clean W(110), reaction [C4H9S]* + MoCp2H2 → H* + [C4H9S]MoH(C5H5)2 (MoCp2H2 = bis(cyclopentadienyl)dihydridomolybdenum) at a full inhibitor layer of butanethiol (bound by BuSH → C4H9S* + ½ H2; 6.1 per nm²), less one molecule per cell,, A = 1.48 nm² per cell by optB88-vdW//r²SCAN+rVV10 (remark: not checked against measurements; other bonds change too; the reference layer relaxed to a lower form) => reaction energy from the separated reactants to the adsorbed products 1.51 eV, reaction energy between isolated reactants and isolated products 1.72 eV
clean Mo(110), reaction MoF6 → MoF4* + F* + F* at a full inhibitor layer of pyridine (bound by pyridine → C5H4N* + ½ H2; 4.6 per nm²), A = 1.54 nm² per cell by optB88-vdW//r²SCAN+rVV10 (remark: not checked against measurements; the inhibitors move aside, over an unknown barrier) => reaction energy from the separated reactants to the adsorbed products -1.86 eV